DFT results

ordered Ta0.25Nb0.75N (P-6m2), neutral Ta_{Nb} center (site 2 of 2), relative to the pure elements, supercell of 32 atoms; MS2 (remark: doubtful: it includes the strain energy of another functional's geometry); formation energy 0.23 eV
BiSb3Se6, neutral V_{Se} center (site 4 of 6) in a sheet, relative to the pure elements, supercell of 20 atoms; PBEsol; formation energy 1.86 eV
SnSSe (P6_3mc), neutral S_{Se} center, +1.6% biaxial epitaxial strain on (0001) (ordered-phase indexing), 24-atom simulation cell, elemental phases as reference; PBE+D3(BJ); formation energy -0.23 eV
Si4GeC3 (P-43m), neutral Ge_{i} center, relative to the pure elements, supercell of 32 atoms; LDA (remark: doubtful: it includes the strain energy of another functional's geometry); formation energy 2.73 eV
Ca2Si3C (R32), neutral C vacancy, 24-atom cell, from the pure elements; PBE; formation energy -0.90 eV
GaAl2PAs2 (P3m1), neutral V_{As} center (next to 3 Al and 1 Ga), +1.5% biaxial epitaxial strain on (0001) (ordered-phase indexing), 24-atom simulation cell, elemental phases as reference; r2SCAN (remark: doubtful: it includes the strain energy of another functional's geometry); formation energy 4.41 eV
CaScPt4 (F-43m), neutral Pt_{Sc} center, relative to the pure elements, supercell of 24 atoms; PET-MAD-S 1.6 (machine-learned potential); formation energy 2.64 eV
VWS4 (P-6m2), neutral S-on-W antisite, 24-atom cell, from the pure elements; PET-OMat-S (machine-learned potential) (remark: doubtful: it includes the strain energy of another functional's geometry); formation energy 5.97 eV
GeP, neutral Ge_{P} center (site 3 of 3) in a sheet, 36-atom cell, Ge-rich growth conditions; SevenNet-0 (machine-learned potential); formation energy 0.45 eV
Mg2CdZn3O6 (R3), neutral Mg_{i} center, relative to the pure elements, supercell of 24 atoms; r2SCAN (remark: doubtful: it includes the strain energy of another functional's geometry); formation energy 1.09 eV
HgZn2SeTe2 (P3m1), neutral Hg_{Te} center (next to 4 Zn), relative to the pure elements, supercell of 24 atoms; PBE (remark: doubtful: it includes the strain energy of another functional's geometry); formation energy 2.33 eV
ordered W0.75Mo0.25Si2 (Pmmm), neutral V_{W} center (site 2 of 2), relative to the pure elements, supercell of 24 atoms; PET-OMAD-S (machine-learned potential); formation energy 3.52 eV
Ge2SbGaTe5 (P3m1), neutral V_{Ge} center (site 1 of 2), relative to the pure elements, supercell of 36 atoms; r2SCAN (remark: doubtful: it includes the strain energy of another functional's geometry); formation energy 0.35 eV
Sn2SiGe3 (P3m1), neutral Sn_{i} center, relative to the pure elements, supercell of 24 atoms; PBEsol; formation energy 2.33 eV
ordered Sc0.75In0.25N (Pmmm), neutral V_{In} center, relative to the pure elements, supercell of 32 atoms; r2SCAN (remark: doubtful: it includes the strain energy of another functional's geometry); formation energy 5.02 eV
Ba2LaTaO6 (R-3), neutral V_{O} center, relative to the pure elements, supercell of 30 atoms; MACE-MPA-0 (machine-learned potential); formation energy 6.19 eV
TaMoS2Se2 (P-6m2), neutral Cu_{i} center, relative to the pure elements, supercell of 24 atoms; r2SCAN+D3(BJ)-ATM; formation energy -0.28 eV
ordered NiGe0.5Si0.5 (Pmm2), neutral V_{Si} center, relative to the pure elements, supercell of 32 atoms; PET-OMAD-S (machine-learned potential); formation energy 2.16 eV
TiSn3Se8 (P-3m1), neutral Cu_{i} center, relative to the pure elements, supercell of 36 atoms; vdW-DF-cx (remark: doubtful: it includes the strain energy of another functional's geometry); formation energy 0.40 eV
tetragonal TlInSe2, neutral Tl_{In} center, relative to the pure elements, supercell of 32 atoms; PBE (remark: doubtful: it includes the strain energy of another functional's geometry); formation energy 1.04 eV
δ-MoN (P6_3mc), neutral V_{N} center (site 2 of 2), 32-atom cell, N-rich growth conditions; PET-OMat-S (machine-learned potential); formation energy 2.01 eV
Ga2AlN3 (Cm), neutral Al_{Ga} center (site 3 of 4), relative to the pure elements, supercell of 24 atoms; PBE (remark: doubtful: it includes the strain energy of another functional's geometry); formation energy -2.10 eV
K3TaO8 (I-42m), neutral V_{O} center (5-fold site), relative to the pure elements, supercell of 24 atoms; LDA (remark: doubtful: it includes the strain energy of another functional's geometry); formation energy 0.39 eV
GaInAsSb (P3m1), neutral As vacancy (next to 4 In), 36-atom cell, from the pure elements; MACE-MPA-0 (machine-learned potential); formation energy 1.72 eV